Crystal, Space group, Theory, Calculated density [g/cm^3], Mean nearest-neighbour distance [Å], Unit cell dimension a [Å], b-axis lattice constant [Å], Cell parameter along the c axis [Å], avg. NN distance at the Ta site (6 neighbors) [Å]
TaVO4, Pmc21, GGA-PBEsol, 6.849, 1.948, 3.016, 4.898, 9.713, 1.992